In2SSe2 (I41md, no. 109) / N12 (remark: doubtful: it includes the strain energy of another functional's geometry) / formation energy: -0.5 eV/atom
GaIn4P3Sb2 (R3m, no. 160) / PET-OMAD-S (machine-learned potential) / formation energy: -0.1 eV/atom
Lu4SnC2Sb (P-6m2) / r2SCAN / formation energy: -0.8 eV/atom
Zn2Pt2Si (P-3m1, no. 164) / HSE06 (remark: doubtful: it includes the strain energy of another functional's geometry) / formation energy: -0.6 eV/atom
Na2PdH4 (I4/mmm) / r2SCAN / formation energy: -0.3 eV/atom
SiSbH (R3m, no. 160) / r2SCAN+D3(BJ) / formation energy: 0.2 eV/atom
Fe4Ga3 (I4/mmm) / r2SCAN+rVV10 / formation energy: -0.1 eV/atom
CdZnSe2 (P4/mmm, no. 123) / PBEsol / formation energy: -0.4 eV/atom
Lu2ScInO (P4/mmm) / r2SCAN+rVV10 / formation energy: -1.6 eV/atom
ZnGaNO (Pca21) / PBEsol / formation energy: -1.0 eV/atom
NiBaCl6 (R-3m, no. 166) / r2SCAN / formation energy: -1.4 eV/atom
BAl3SbAs3 (P3m1) / HSE06 / formation energy: -0.2 eV/atom
Y2PdAg (P4/mmm) / r2SCAN+SOC / formation energy: -0.6 eV/atom
GaAlIn2Se4 (Cm, no. 8) / LDA (remark: doubtful: it includes the strain energy of another functional's geometry) / formation energy: -0.5 eV/atom
Mo3ZrSe8 (P-3m1) / r2SCAN (remark: doubtful: it includes the strain energy of another functional's geometry) / formation energy: -0.7 eV/atom
CrB3 (R-3m) / r2SCAN / formation energy: -0.2 eV/atom